Computed values

Ba₂LaInTe₅ in Cmc2₁ was studied in r2SCAN+rVV10, where its electrons per atom (filled shells, Ba 5p) equals 6.0, its band centre from the valence band top (filled shells, Ba 5p) equals -12.87 eV, its electrons per atom (filled shells, La 5d) equals 1.9, its electrons per atom (filled shells, La 4f) equals 0.2, its band centre from the valence band top (filled shells, La 4f) equals -0.89 eV and its electrons per atom (filled shells, In 5s) equals 1.1.

Within r²SCAN, Rb₂MnMoN₄ in C2 is found to have an electrons per atom (filled shells, N 2p) of 4.1 and a band centre from the Fermi level (filled shells, N 2p) of -3.80 eV.

MnN in P1̄ was studied in r²SCAN, where its electrons per atom (filled shells, Mn 3d) equals 5.2, its band centre from the valence band top (filled shells, Mn 3d) equals -3.24 eV, its electrons per atom (filled shells, N 2p) equals 4.4 and its band centre from the valence band top (filled shells, N 2p) equals -4.27 eV.

Within r²SCAN, LaScPd₂Ge₂ in P3̄m1 is found to have an electrons per atom (filled shells, Pd 4d) of 9.2, a band centre from the Fermi level (filled shells, Pd 4d) of -3.50 eV, an electrons per atom (filled shells, Ge 4s) of 1.4, a band centre from the Fermi level (filled shells, Ge 4s) of -8.71 eV, an electrons per atom (filled shells, Ge 4p) of 3.1 and a band centre from the Fermi level (filled shells, Ge 4p) of -2.58 eV.

Tl2Te3O7 in P-1 was studied in r²SCAN, where its electrons per atom (filled shells, Tl 6s) equals 1.8, its band centre from the valence band top (filled shells, Tl 6s) equals -2.88 eV, its electrons per atom (filled shells, Tl 6p) equals 0.7, its band centre from the valence band top (filled shells, Tl 6p) equals -2.68 eV, its electrons per atom (filled shells, Te 5s) equals 1.3 and its band centre from the valence band top (filled shells, Te 5s) equals -8.42 eV.

Within r²SCAN, Pd₆Ag₅Sb in Immm is found to have an electrons per atom (filled shells, Sb 5p) of 3.2 and a band centre from the Fermi level (filled shells, Sb 5p) of -4.78 eV.

La₄AuGaN in Cmcm was studied in r²SCAN, where its electrons per atom (filled shells, La 5d) equals 1.9, its band centre from the Fermi level (filled shells, La 5d) equals -1.73 eV, its electrons per atom (filled shells, La 4f) equals 0.2, its band centre from the Fermi level (filled shells, La 4f) equals -1.79 eV, its electrons per atom (filled shells, Au 5d) equals 9.5 and its band centre from the Fermi level (filled shells, Au 5d) equals -4.66 eV.

Cu₂AlGeS₄ in I4̄2m was studied in r²SCAN, where its electrons per atom (filled shells, Cu 3d) equals 9.7, its band centre from the Fermi level (filled shells, Cu 3d) equals -2.39 eV, its electrons per atom (filled shells, Al 3p) equals 1.6, its electrons per atom (filled shells, Ge 4s) equals 1.7, its band centre from the Fermi level (filled shells, Ge 4s) equals -8.18 eV and its electrons per atom (filled shells, Ge 4p) equals 1.9.

BaRuGa₂Al in P4/mmm was studied in r²SCAN, where its electrons per atom (filled shells, Ba 5p) equals 5.9, its band centre from the Fermi level (filled shells, Ba 5p) equals -14.00 eV, its electrons per atom (filled shells, Ru 4d) equals 7.6, its band centre from the Fermi level (filled shells, Ru 4d) equals -3.10 eV, its electrons per atom (filled shells, Ga 4s) equals 1.3 and its band centre from the Fermi level (filled shells, Ga 4s) equals -6.48 eV.

C₂HAg₂ClN₂S₂ in P2₁/c was studied in r2SCAN+rVV10, where its electrons per atom (filled shells, H 1s) equals 0.7, its band centre from the valence band top (filled shells, H 1s) equals -8.18 eV, its electrons per atom (filled shells, S 3p) equals 4.1, its band centre from the valence band top (filled shells, S 3p) equals -4.21 eV, its electrons per atom (filled shells, Cl 3p) equals 5.7 and its band centre from the valence band top (filled shells, Cl 3p) equals -2.60 eV.

BiHfZrO₆ in Cmm2 was studied in r²SCAN, where its electrons per atom (filled shells, Bi 6s) equals 1.4, its band centre from the valence band top (filled shells, Bi 6s) equals -8.65 eV, its electrons per atom (filled shells, Bi 6p) equals 1.1, its band centre from the valence band top (filled shells, Bi 6p) equals -4.85 eV, its electrons per atom (filled shells, Hf 5d) equals 1.6 and its band centre from the valence band top (filled shells, Hf 5d) equals -3.99 eV.

Ba5Pd2Ag in I4/mcm was studied in r²SCAN, where its electrons per atom (filled shells, Ba 5p) equals 6.0, its band centre from the Fermi level (filled shells, Ba 5p) equals -14.44 eV, its electrons per atom (filled shells, Pd 4d) equals 9.7, its band centre from the Fermi level (filled shells, Pd 4d) equals -2.84 eV, its electrons per atom (filled shells, Ag 4d) equals 9.9 and its band centre from the Fermi level (filled shells, Ag 4d) equals -4.69 eV.

Within r²SCAN, K₂FeS₂F in P3̄m1 is found to have an electrons per atom (filled shells, F 2p) of 5.8 and a band centre from the valence band top (filled shells, F 2p) of -4.48 eV.

NiVSe₄ in Cm was studied in r2SCAN+rVV10, where its electrons per atom (filled shells, Ni 3d) equals 8.6, its band centre from the Fermi level (filled shells, Ni 3d) equals -2.82 eV, its electrons per atom (filled shells, V 3d) equals 3.7, its band centre from the Fermi level (filled shells, V 3d) equals -2.16 eV, its electrons per atom (filled shells, Se 4p) equals 4.4 and its band centre from the Fermi level (filled shells, Se 4p) equals -3.22 eV.

CuTa₂F₁₂ in P1̄ was studied in r2SCAN+U+rVV10, where its electrons per atom (filled shells, Cu 3d) equals 9.1, its band centre from the valence band top (filled shells, Cu 3d) equals -2.58 eV, its electrons per atom (filled shells, Ta 5d) equals 2.0, its band centre from the valence band top (filled shells, Ta 5d) equals -4.09 eV, its electrons per atom (filled shells, F 2p) equals 5.5 and its band centre from the valence band top (filled shells, F 2p) equals -2.73 eV.

ScTi₃Mn₈ in Cm was studied in r²SCAN, where its electrons per atom (filled shells, Sc 3d) equals 2.0, its band centre from the Fermi level (filled shells, Sc 3d) equals -1.74 eV, its electrons per atom (filled shells, Ti 3d) equals 2.9, its band centre from the Fermi level (filled shells, Ti 3d) equals -1.47 eV, its electrons per atom (filled shells, Mn 3d) equals 5.7 and its band centre from the Fermi level (filled shells, Mn 3d) equals -2.76 eV.